Calculated properties

Pd6ZnSb2 [P-62m]
functional: DFT-r2SCAN
permittivity at 633 nm (ε1): -0.16
permittivity at 633 nm (ε2): 22

La3Cu4In2 [C2/m]
functional: DFT-r2SCAN
permittivity at 633 nm (ε1): -7.1
permittivity at 633 nm (ε2): 18

NiIrZn [I4mm]
functional: DFT-r2SCAN
permittivity at 633 nm (ε1): -8.4
permittivity at 633 nm (ε2): 34

BaAu2Zn2 [P4/nmm]
functional: DFT-r2SCAN
permittivity at 633 nm (ε1): -9.4
permittivity at 633 nm (ε2): 15

Ba3Ag3Ga8 [Immm]
functional: DFT-r2SCAN
permittivity at 633 nm (ε1): 1.9
permittivity at 633 nm (ε2): 24

VMnGa2 [P4/mmm]
functional: DFT-r2SCAN
permittivity at 633 nm (ε1): 1.2
permittivity at 633 nm (ε2): 21

Mg8Zn2In [Immm]
functional: DFT-r2SCAN
permittivity at 633 nm (ε1): -32
permittivity at 633 nm (ε2): 27

Ta5Ru6In [P2/m]
functional: DFT-r2SCAN
permittivity at 633 nm (ε1): 15
permittivity at 633 nm (ε2): 25

LaYPdCu [F-43m]
functional: DFT-r2SCAN
permittivity at 633 nm (ε1): 2.3
permittivity at 633 nm (ε2): 12

NbCr4Al [F-43m]
functional: DFT-r2SCAN
permittivity at 633 nm (ε1): -5.1
permittivity at 633 nm (ε2): 35

LaIrAsF [P4/nmm]
functional: DFT-r2SCAN
permittivity at 633 nm (ε1): 16
permittivity at 633 nm (ε2): 15

ordered ScMg0.5Hg0.5 [Fm-3m]
functional: DFT-r2SCAN
permittivity at 633 nm (ε1): 0.99
permittivity at 633 nm (ε2): 14

MoHS [P21/m]
functional: r2SCAN+rVV10
permittivity at 633 nm (ε1): 6.6
permittivity at 633 nm (ε2): 6.6

YScRuPt [F-43m]
functional: DFT-r2SCAN
permittivity at 633 nm (ε1): -5.3
permittivity at 633 nm (ε2): 9.7

ScCu2Zn [P63/mmc]
functional: DFT-r2SCAN
permittivity at 633 nm (ε1): -1.0
permittivity at 633 nm (ε2): 11

La2Pd9Ga [Cmmm]
functional: DFT-r2SCAN
permittivity at 633 nm (ε1): -4.8
permittivity at 633 nm (ε2): 24

ScAlB3 [Cmcm]
functional: DFT-r2SCAN
permittivity at 633 nm (ε1): 4.5
permittivity at 633 nm (ε2): 15

BaRh3Zn2 [P6/mmm]
functional: DFT-r2SCAN
permittivity at 633 nm (ε1): -9.4
permittivity at 633 nm (ε2): 16

Pd4PtZn3 [Pmmm]
functional: DFT-r2SCAN
permittivity at 633 nm (ε1): -7.7
permittivity at 633 nm (ε2): 20

Sr2In2Ga [C2/m]
functional: DFT-r2SCAN
permittivity at 633 nm (ε1): 2.3
permittivity at 633 nm (ε2): 25

SrCu4Al6 [P-6m2]
functional: DFT-r2SCAN
permittivity at 633 nm (ε1): -10
permittivity at 633 nm (ε2): 29

Ca2Au3Ga4 [Cmce]
functional: DFT-r2SCAN
permittivity at 633 nm (ε1): -15
permittivity at 633 nm (ε2): 17

TaNiRh2 [P4/mmm]
functional: DFT-r2SCAN
permittivity at 633 nm (ε1): 23
permittivity at 633 nm (ε2): 39

Y2PdSe [Cmcm]
functional: DFT-r2SCAN
permittivity at 633 nm (ε1): 0.32
permittivity at 633 nm (ε2): 9.4